When the (100) facet of V₂IrTe₆ [C2/m] (9.6 Å thick film) is calculated with LDA, the N(E) within ~0.2 eV of E_F is 0.867 states/eV per atom, the spin polarization P close to the Fermi level is 67.52 % and the maximum site-projected spin moment is 1.570 μB.
We ran HSE on the (001) facet of YAu₃ [Pmmn] (10.2 Å thick film) and found that its N(E) within ~0.2 eV of E_F is 0.350 states/eV per atom.